Simulation summary

formula  space group  case  theory  remark  result
m-zirconium(IV) oxide  -  Cl substituting for O adjacent to Sc substituting for Zr, ground-state configuration in each charge state  HSE06  not checked against measurements  lowest principal value of the elastic dipole (positive if it expands the crystal) (charge 0) -0.6 eV; middle principal value of the elastic dipole (positive if it expands the crystal) (charge 0) 9.6 eV; highest principal value of the elastic dipole (positive if it expands the crystal) (charge 0) 20.1 eV
acetylacetone (enol) adsorbed on bare β-Si3N4(10-10)  -  adsorbed without dissociation, 0.76/nm²  RPBE-D3//r²SCAN+rVV10  not checked against measurements; at best metastable, as a reacted form is lower in r2SCAN+rVV10; a bond of the surface opens  adsorption energy (negative if bound) -3.09 eV
6.25 cat.% Al + 3.12 cat.% Ti co-doped tetragonal Hf$_{0.5}$Zr$_{0.5}$O$_{2}$ (P42/nmc) with compensating O vacancies on 1.56% of O sites  -  relaxed lattice parameters and positions (zero stress), one Zr$_{15}$Hf$_{14}$Al$_{2}$TiO$_{63}$ SQS, no configurational averaging  r²SCAN+rVV10  the tetragonal cell is distorted, and is tetragonal only on average  mean Born effective charge of Al 3.12 e; mean Born effective charge of Hf 5.22 e; mean Born effective charge of Zr 5.31 e; mean Born effective charge of Ti 5.27 e; mean Born effective charge of O -2.61 e
amorphous In-Ga-Zn-O (In:Ga:Zn = 1:2:1)  -  O atom (bonded to 2 Ga and 2 Zn; 2.77 Å from the defect) at an O vacancy (charge 0; the missing O was bonded to 2 Ga and 1 Zn; nearest metals Ga at 1.6 Å, Ga at 1.9 Å, Zn at 2.6 Å, Ga at 3.0 Å and Ga at 3.1 Å)  r2SCAN  not checked against measurements; a learned potential made the glass; with the core hole its sign may differ  initial-state O 1s binding-energy shift (relative to its element's mean in the defect-free film) 0.35 eV; initial-state O 1s binding-energy shift (relative to the same atom without the defect) 0.02 eV
HfSiO4  I41/amd  P on Si's site next to Ti on Hf's site, charge -3, C1 symmetry, atom: the defect's P, with 3 O and 1 Si as neighbours  HSE06 at r²SCAN's lattice  -  single-atom (Einstein) wavenumber (stiffest axis, with all other atoms held) 668 cm-1
hexagonal gallium mononitride  -  Sc substituting for Ga adjacent to interstitial N, charge 0, spin 1/2, about C1 symmetry, nucleus: Ga with 4 N at 1.84 to 1.93 Å, 1.84 Å from the atom with the most spin  r²SCAN on HSE06 geometries  -  quadrupole coupling eQVzz/h of ⁶⁹Ga 10.4 MHz; net spin on the atom (in its Voronoi cell) -0.002 electrons
In$_{2}$O$_{3}$ in the amorphous state  -  O atom (neighbours In at 2.06 Å (which has 5 O), In at 2.07 Å (5 O), In at 2.07 Å (6 O); 2.51 Å from the defect) at an O vacancy (charge 0; the missing O was bonded to 4 In; nearest metals In at 1.9 Å, In at 2.0 Å, In at 2.4 Å, In at 2.5 Å and In at 3.6 Å)  HSE06 on r²SCAN geometries  such values missed their lab check; a learned potential made the glass; it may ionize in a larger cell  quadrupole coupling C_Q of ¹⁷O 5.97 MHz; field-gradient asymmetry η 0.39
gas-phase SiHCl$_{2}$CH$_{3}$ + Al(CH$_{3}$)$_{3}$ ligand-exchange product complex before dissociation into SiHCl(CH$_{3}$)$_{2}$ and Al(CH$_{3}$)$_{2}$Cl  -  spin-zero state  PW6B95-D3(BJ)//ωB97X-D3(BJ)  not checked against measurements  enthalpy at 298 K relative to the separated reactants -126.2 kJ/mol
TiSi$_{2}$(C54)(001), rearranged from the bare surface, at 23.0 adsorbed F per nm²  -  surface unit cell of 1.57 nm²  r²SCAN+rVV10  a rebuilt layer, which a real surface needn't reach; r2SCAN+rVV10's magnetism here may be an artefact  mean Bader charge (added F bonded to 1 Si) -0.85 e; mean F-Si bond length (added F bonded to 1 Si) 1.571 Å
4H-carborundum  -  Ge substituting for Si adjacent to O substituting for C, ground-state configuration in each charge state  HSE06  its two charges lie on unlike sites or axes; not checked against measurements  transition level above the valence band top at a hydrostatic volume change of -1.5% (+1/0) 2.210 eV; transition level above the valence band top at a hydrostatic volume change of +1.5% (+1/0) 2.148 eV; transition level above the valence band top at -2% biaxial strain in the (001) plane (+1/0) 1.998 eV; transition level above the valence band top at +2% biaxial strain in the (001) plane (+1/0) 2.139 eV; transition level above the valence band top at -1% strain under uniaxial stress along [100] in the most favourable orientation (+1/0) 2.023 eV; transition level above the valence band top at +1% strain under uniaxial stress along [100] in the most favourable orientation (+1/0) 2.117 eV
Al(CH$_{3}$)$_{3}$* on (CH$_{3}$)$_{3}$CN-precovered Mo(321), 3.0 (CH$_{3}$)$_{3}$CN nm⁻²  -  1.67 nm² surface supercell  optB88-vdW//rev-vdW-DF2  the same calculation in rev-vdW-DF2 missed its lab check on clean surfaces; it may split as it lands; an adsorbed state may be short-lived; the layer has a lower arrangement that the search missed; the search may have missed a lower arrangement of the layer; the clean surface's cell may differ in width  change in adsorption energy from the clean surface (positive if weaker) 1.16 eV
aqueous half-reaction [TiO2Cl(OH)]²⁻ + 2 H2O + H⁺ + e⁻ ⇌ [TiCl(OH)4(H2O)]²⁻  -  -  r²SCAN-D4/SMD//B3LYP-D4 with 12 explicit outer waters  the method's mean absolute error on like measurements is 0.30 V  standard reduction potential vs SHE -0.73 V
gaseous Sn(OMe)2  -  name: dimethoxotin  G0W0@ωB97X-D3(BJ)//ωB97X-D3(BJ)  not checked against measurements  binding energy of occupied level 2 (counted from the highest, with levels of like energy grouped) 9.9 eV; binding energy of occupied level 3 (counted from the highest, with levels of like energy grouped) 10.4 eV; binding energy of occupied level 4 (counted from the highest, with levels of like energy grouped) 10.6 eV; binding energy of occupied level 5 (counted from the highest, with levels of like energy grouped) 12.1 eV; binding energy of occupied level 6 (counted from the highest, with levels of like energy grouped) 14.3 eV; binding energy of occupied level 7 (counted from the highest, with levels of like energy grouped) 14.7 eV
1T-hafnium(IV) sulfide  P-3m1  Pb substituting for Hf  DD-RSH-CAM  a lower state may be missing  highest stable charge 0.00 e
MgSiO$_{3}$ in the amorphous state  -  reaction Mg-O + H2 → Mg-H + H-O of one molecule with one Mg-O bond, at one 1.91 Å bond chosen for a low-lying TS, where the attacked Mg has 5 O neighbors and the leaving O has 1 Si and 2 Mg, at 88° and 170° to the bond  r²SCAN on r²SCAN+rVV10 geometries  barely checked against measurements; a learned potential made the glass; other bonds change too; probably about 0.2 eV too low, to judge by coupled cluster on molecules; the search is unsure in glasses with a metal; the attacked bond doesn't fully break  transition-state energy (relative to the free gas and the empty glass) 1.35 eV; activation barrier (from the molecule's lowest state beside the bond) 1.34 eV
β2(2×4) GaAs (001) slab with an otherwise bare surface  -  reaction H2(g) + CH3* → H* + CH4(g) (exchange with a surface group; the molecule's H atom bonds to the surface group's C atom, and the rest of the molecule stays on the surface) at a surface Ga atom at the trench's edge, As-H at a neighbouring site, 2.55 nm² periodic surface cell  rev-vdW-DF2//r²SCAN+rVV10  not checked against measurements  activation barrier (from the adsorbed state) 1.46 eV; transition-state energy (relative to the separated reactants) 1.40 eV; reverse barrier (from the adsorbed products) 1.38 eV; overall barrier (largest rise from any state to a later one, desorption included) 1.46 eV
non-crystalline In-Ga oxide of metal composition In:Ga = 1:1  -  O atom (bonded to 3 In and 1 Ga; to 2 In and 1 Ga without the defect; 2.74 Å from the defect) at interstitial H (charge -1; as H on metal; nearest metals In at 1.8 Å, In at 2.0 Å, Ga at 3.1 Å, Ga at 3.5 Å and Ga at 3.7 Å)  LAK on r²SCAN geometries  such values missed their lab check; a learned potential made the glass; usually not the lowest form at this charge  quadrupole coupling C_Q of ¹⁷O 2.28 MHz
amorphous In-Ga-Zn-O (In:Ga:Zn = 2:1:2)  -  O atom (bonded to 2 In and 1 Ga; 2.74 Å from the defect) at interstitial H (charge -1; as H on metal; nearest metals Zn at 1.7 Å, Zn at 1.7 Å, In at 3.2 Å, In at 3.2 Å and Zn at 3.5 Å)  r2SCAN  such values missed their lab check; a learned potential made the glass; usually not the lowest form at this charge  quadrupole coupling C_Q of ¹⁷O 6.09 MHz; field-gradient asymmetry η 0.55
LiF(100) slab  -  ligand transfer F* + AlCl2(CH3) → Cl* + AlFCl(CH3), which hands Cl to a top Li atom (originally bonded to 5 F), surface unit cell of 1.18 nm²  RPBE//r²SCAN+rVV10  not checked against measurements  adsorption energy before reaction (negative if bound) -0.73 eV; reaction energy (from the separated reactants to the separated products) 0.22 eV; reaction energy (from the separated reactants to the adsorbed products, before desorption) -0.45 eV; desorption energy of the gaseous product 0.67 eV
organosilicate glass (SiCOH) with CH3/Si = 1/3 (Si$_{30}$C$_{10}$O$_{55}$H$_{30}$ model)  -  reaction Si-O + H2S → Si-SH + H-O of one molecule with one Si-O bond, scissile bond 1.63 Å, one site picked for low product energy, Si reaction center bound to 3 O and 1 C, departing O bound to 2 Si at 151° from the scissile bond  r²SCAN+rVV10  this method missed its lab check on reaction energies; the glass is a bond-switching model  free energy of reaction (each gas at 1 bar, 25 °C) 0.57 eV; free energy of reaction (each gas at 1 bar, 400 °C) 1.15 eV; free energy of reaction (each gas at 1 bar, 900 °C) 1.88 eV
monoclinic HfO$_{2}$ with a fluorinated (001) face carrying bridging fluorine at an areal density of 7.6 nm⁻²  -  F atom (in F3Si; bonded to Si; one of 2 alike) of reacted SiF4 (split into F3Si (on Hf and O) and F (on Hf)), surface coverage 0.95 nm⁻²  HSE06 ΔSCF on r²SCAN+rVV10 geometries  its lab check passed, but had no case like this; one of several forms of this termination; the surface is metastable, as it has a lower form; other products may be lower  core-level F 1s binding energy (from the vacuum level of the adsorbate-free surface, calibrated to one measured line) 693.26 eV
cubic diamond (carbon)  -  substitutional S impurity, charge -1, spin 1/2, about C2v symmetry, nucleus: C with 4 C at 1.53 to 1.56 Å, 3.07 Å from the atom with the most spin, mean of 4 alike  DD-PBE0 on HSE06 geometries  probably depends on the cell's size  isotropic ¹³C hyperfine coupling a 25.9 MHz; axial ¹³C hyperfine coupling b (A∥ = a + 2b) 0.73 MHz; net spin on the atom (in its Voronoi cell) 0.008 electrons
amorphous In-Ga oxide (In:Ga = 3:1)  -  O atom (bonded to 3 In; to 4 In without the defect; 3.48 Å from the defect) at an O vacancy (charge +2; the missing O was bonded to 2 In and 1 Ga; nearest metals In at 2.3 Å, Ga at 2.3 Å, In at 2.4 Å, Ga at 3.2 Å and In at 3.4 Å)  HSE06 on r²SCAN geometries  such values missed their lab check; a learned potential made the glass; includes a lasting rearrangement of the glass  quadrupole coupling C_Q of ¹⁷O 4.66 MHz
Zr-doped Zn$_{2}$SnO$_{4}$ (P$_{4122}$), 6.25% Zr_Zn, 1.5×10²¹ cm⁻³  -  ordered array of neutral impurities, 6 nearest-neighbor O, pure host's r2SCAN lattice, local symmetry 2, spin-orbit coupling neglected  r2SCAN  not checked against measurements; another form is close in energy, and other methods may prefer it  Fermi level above the conduction band edge (undoped host with as many electrons in jellium) 1.934 eV
VN  Fm-3m  in shear on (110) along [1-10], other stresses relaxed  r2SCAN  in r2SCAN the structure is unstable, or nearly so, even before it's strained; run without spin, though a magnetic state lies lower at the highest stress  distance between the V-N neighbours that the load stretches most (at 17.5% shear strain) 2.291 Å; distance between the V-N neighbours that the load stretches most (at 21% shear strain) 2.350 Å; distance between the V-N neighbours that the load stretches most (at 24.5% shear strain) 2.410 Å; distance between the V-N neighbours that the load stretches most (at 28% shear strain) 2.472 Å
SnSSe-on-ZrSe$_{2}$ bilayer, with the SnSSe layer ordered Se-Sn-S upward, going from AbC AcB to AbC BaC stacking by sliding  -  stacking written from the bottom layer up, anion sites capitalized, lattice mismatch fully accommodated by strain  optB86b-vdW  not checked against measurements; sensitive to the choice of valence shells  interlayer binding energy (in AbC AcB stacking) 21.98 meV/Å²; sliding barrier (out of AbC AcB stacking) 25.28 meV per unit cell; sliding barrier per area (out of AbC AcB stacking) 2.068 meV/Å²; sliding barrier (out of AbC BaC stacking) 6.38 meV per unit cell; peak interlayer shear stress (out of AbC AcB stacking) 416 MPa
reaction Al(N(CH3)2)3* → Al(N(CH3)2)2* + N(CH3)2* on Al/Sc-terminated Al3Sc(111) precovered with 3.4 N(CH3)2 per nm²  -  2.03 nm² surface supercell  harmonic transition-state theory on RPBE//rev-vdW-DF2  the layer rearranges into a higher form than its reference, and a lower one may exist; any barrier to entering the layer is left out; may be too fast, as any rise to the separated fragments isn't counted  log10 of the reaction probability per collision from the gas (300 °C, if the layer doesn't block it) -31.9
otherwise clean Si(001)-2×1  -  band of the Si-Br stretch of Br bonded to Si (mixed with the motion of the slab's own bonds; one mode per cell) at the reacting site before the step Br* + H* → HBr(g) (at the two atoms of one dimer (Si-Br and Si-H)), 2.4 nm² cell  PBEsol  -  mean length of the stretching bonds 2.251 Å
isolated Sn adatom on W(110)  -  -  transition-state theory on RPBE with r²SCAN+rVV10's prefactor  the same calculation in r2SCAN+rVV10 missed its lab check on barriers  rate per path of hopping in the easiest direction (25 °C) 440000 s⁻¹; rate per path of hopping in the easiest direction (100 °C) 9.7e+06 s⁻¹; rate per path of hopping in the easiest direction (250 °C) 3.3e+08 s⁻¹; rate per path of hopping in the easiest direction (400 °C) 2.3e+09 s⁻¹
CH$_{3}$CHCH* dissociation to CH$_{3}$CCH* + H* at the (100) surface of iridium  -  -  RPBE//rev-vdW-DF2  not checked against measurements  reaction energy (each species adsorbed separately) -0.94 eV
cubic yttrium sesquioxide  Ia-3  N substituting for O adjacent to a missing Y atom, charge +1, spin 1/2, on the Y site with 6 O at a mean 2.28 Å, about C1 symmetry, nucleus: O with 4 Y at 2.27 to 2.33 Å, 3.84 Å from the atom with the most spin, mean of 2 alike  r²SCAN on HSE06 geometries  -  quadrupole coupling eQVzz/h of ¹⁷O -0.91 MHz; net spin on the atom (in its Voronoi cell) 0.007 electrons
intermetallic Ni$_{2}$Al$_{3}$  P-3m1  W interstitial defect adjacent to a missing Ni atom, in a hole beside the vacant site  r²SCAN + defect scattering theory  not checked against measurements  residual resistivity in the dilute limit (averaged over directions) 52.9 μΩ cm per at.%; residual resistivity in the dilute limit (along a) 41.7 μΩ cm per at.%; residual resistivity in the dilute limit (along c) 75.3 μΩ cm per at.%